optB88-vdW on rev-vdW-DF2 geometries predicts that an ordered monolayer of the thiol C11H25NS (R-SH → RS* + H*, R = 11-aminoundecyl, H* on a surface anion) on bare (111) surface of Cu2O (molecular coverage 3.23 nm⁻², 1 per periodic cell) (remark: this kind of calculation missed its lab check; such changes were mostly too negative; a non-stoichiometric surface may be more stable; includes a rearrangement of the surface) has a change in work function on coating (the step in the vacuum level, with no band bending) of -1.11 eV.

rev-vdW-DF2 predicts that an ordered monolayer of the alcohol C10H5F17O (R-OH → RO* + H*, R = 1H,1H,2H,2H-perfluorodecyl, H* on a surface anion) on clean monoclinic HfO2(-111) (molecular coverage 3.44 nm⁻², 3 per periodic cell) (remark: this kind of calculation missed its lab check; such changes were mostly too negative; protons moved, so the layer isn't quite the equation's product) has a change in work function on coating (the step in the vacuum level, with no band bending) of 0.09 eV.

BEEF-vdW on rev-vdW-DF2 geometries predicts that an ordered monolayer of the thiol C8H18S (R-SH → RS* + H*, R = octyl, H* on a surface anion) on bare wurtzite ZnO(10-10) (molecular coverage 3.98 nm⁻², 2 per periodic cell) (remark: this kind of calculation missed its lab check; such changes were mostly too negative) has a change in work function on coating (the step in the vacuum level, with no band bending) of -0.65 eV.

BEEF-vdW on rev-vdW-DF2 geometries gives an ordered monolayer of the aminosilane C12H29NSi (O-H* + R-SiMe2(NMe2) → O-SiMe2R* + HNMe2, R = octyl) on OH-terminated α-quartz SiO2(0001) with 9.7 geminal OH groups per nm² (molecular coverage 3.25 nm⁻², 2 per periodic cell) (remark: this kind of calculation missed its lab check; such changes were mostly too negative) a change in work function on coating (the step in the vacuum level, with no band bending) of -1.40 eV.

optB88-vdW on rev-vdW-DF2 geometries gives an ordered monolayer of the carboxylic acid C13H26O2 (R-COOH → RCOO* + H*, R = dodecyl, H* on a surface anion) on TiO2 (anatase, (101) surface, no adsorbates) (molecular coverage 2.58 nm⁻², 1 per periodic cell) (remark: this kind of calculation missed its lab check; such changes were mostly too negative) a change in work function on coating (the step in the vacuum level, with no band bending) of -1.13 eV.

optB88-vdW on rev-vdW-DF2 geometries gives an ordered monolayer of the phosphonic acid C18H39O3P (R-PO(OH)2 → RPO3H* + H*, R = octadecyl, H* on a surface anion) on alpha-phase Al2O3 with a clean exposed (0001) plane (molecular coverage 5.11 nm⁻², 1 per periodic cell) (remark: this kind of calculation missed its lab check; such changes were mostly too negative; protons moved, so the layer isn't quite the equation's product; includes a rearrangement of the surface) a change in work function on coating (the step in the vacuum level, with no band bending) of -0.16 eV.

r2SCAN+rVV10 on rev-vdW-DF2 geometries predicts that an ordered monolayer of the thiol C12H10S (R-SH → RS* + ½ H2, R = biphenyl-4-yl) on bare (100) surface of TiN (molecular coverage 4.48 nm⁻², 2 per periodic cell) (remark: this kind of calculation missed its lab check; such changes were mostly too negative) has a change in work function on coating of 0.84 eV.

optB88-vdW on rev-vdW-DF2 geometries gives an ordered monolayer of the amine C8H19N (R-NH2 → RNH2*, R = octyl) on pristine Co(0001) (molecular coverage 4.76 nm⁻², 1 per periodic cell) (remark: this kind of calculation missed its lab check; such changes were mostly too negative; noisy by about 0.05 eV) a change in work function on coating of -2.97 eV.

rev-vdW-DF2 gives an ordered monolayer of the thiol C10H5F17S (R-SH → RS* + ½ H2, R = 1H,1H,2H,2H-perfluorodecyl) on pristine Ta(110) (molecular coverage 2.61 nm⁻², 1 per periodic cell) (remark: this kind of calculation missed its lab check; such changes were mostly too negative) a change in work function on coating of -0.76 eV.

rev-vdW-DF2 predicts that an ordered monolayer of the carboxylic acid C13H23F3O2 (R-COOH → RCOO* + ½ H2, R = 12,12,12-trifluorododecyl) on pristine Mo(110) (molecular coverage 4.77 nm⁻², 1 per periodic cell) (remark: this kind of calculation missed its lab check; such changes were mostly too negative; a carboxylate has bent over, and binds through its carbon too) has a change in work function on coating of 0.53 eV.

r2SCAN+rVV10 on rev-vdW-DF2 geometries gives an ordered monolayer of the thiol C6H6S (R-SH → RS* + ½ H2, R = phenyl) on pristine W(110) (molecular coverage 3.54 nm⁻², 1 per periodic cell) (remark: this kind of calculation missed its lab check; such changes were mostly too negative) a change in work function on coating of -1.52 eV.

BEEF-vdW on rev-vdW-DF2 geometries predicts that an ordered monolayer of the sulfonic acid C8H18O3S (R-SO3H → RSO3* + ½ H2, R = octyl) on pristine Ru(0001) (molecular coverage 4.54 nm⁻², 2 per periodic cell) (remark: this kind of calculation missed its lab check; such changes were mostly too negative) has a change in work function on coating of -2.81 eV.

r2SCAN+rVV10 on rev-vdW-DF2 geometries gives an ordered monolayer of the thiol C2H6S (R-SH → RS* + H*, R = ethyl, H* on a surface anion) on clean monoclinic WO3(001) (molecular coverage 1.84 nm⁻², 1 per periodic cell) (remark: this kind of calculation missed its lab check; such changes were mostly too negative; protons moved, so the layer isn't quite the equation's product) a change in work function on coating (the step in the vacuum level, with no band bending) of -1.33 eV.

r2SCAN+rVV10 on rev-vdW-DF2 geometries predicts that an ordered monolayer of the silanetriol C8H20O3Si (O-H* + R-Si(OH)3 → O-Si(OH)2R* + H2O, R = octyl) on 4H-SiC(0001), with one OH on each top Si atom (molecular coverage 4.88 nm⁻², 2 per periodic cell) (remark: this kind of calculation missed its lab check; on the hexagonally stacked one of this polytype's two terraces; such changes were mostly too negative; the silanes aren't cross-linked) has a change in work function on coating (the step in the vacuum level, with no band bending) of 0.35 eV.

rev-vdW-DF2 gives an ordered monolayer of the silanetriol C4H12O3Si (O-H* + R-Si(OH)3 → O-Si(OH)2R* + H2O, R = butyl) on (0001) face of beta-Si3N4 covered with 6.0 OH and 6.0 NH per nm² (molecular coverage 2 nm⁻², 1 per periodic cell) (remark: this kind of calculation missed its lab check; such changes were mostly too negative; the silanes aren't cross-linked) a change in work function on coating (the step in the vacuum level, with no band bending) of -0.35 eV.

rev-vdW-DF2 gives an ordered monolayer of the thiol C6H6S (R-SH → RS* + ½ H2, R = phenyl) on bare Ag(111) (4.63 molecules per nm², 2 per cell) (remark: this kind of calculation missed its lab check; without the metal adatoms that real thiolates bind; such changes were mostly too negative) a change in work function on coating of -0.83 eV.